Crystal; Symmetry; Functional; Result
AuCeI5; No. 15; r²SCAN+rVV10; "d_NN(Au–I) 2.67 Å; d_NN(Ce–I) 2.93 Å"
Mo2W3Ta3; No. 71; DFT (r2SCAN); "Bader partial charge averaged over Ta sites 0.69 e; Bader partial charge averaged over W sites -0.62 e; Bader partial charge averaged over Mo sites -0.11 e"
V5RhGe2; P-4m2; DFT (r2SCAN); DOS at E_F 0.76 per eV per atom
BaY4Te6; Cmcm; r²SCAN+rVV10; calculated band gap including spin-orbit coupling 0.00 eV
Ti7LiRb3O16; No. 1; DFT (r2SCAN); E_f -3.10 eV per atom
InPtPdMn; No. 119; DFT (r2SCAN); "3d orbital population per Mn atom (occupied states) 5.4; barycentre of the filled part of the Mn 3d band referenced to the Fermi energy -3.46 eV; 4d orbital population per Pd atom (occupied states) 9.4; barycentre of the filled part of the Pd 4d band referenced to the Fermi energy -3.33 eV; 5d orbital population per Pt atom (occupied states) 9.1; barycentre of the filled part of the Pt 5d band referenced to the Fermi energy -3.57 eV"
RhBiSr2O6; No. 12; DFT (r2SCAN); K_0 139 GPa
ZrNi2Te3; No. 12; DFT (r2SCAN); "Bader volume averaged over Ni sites 14.6 Å3; Bader volume averaged over Zr sites 14.8 Å3; Bader volume averaged over Te sites 33.3 Å3"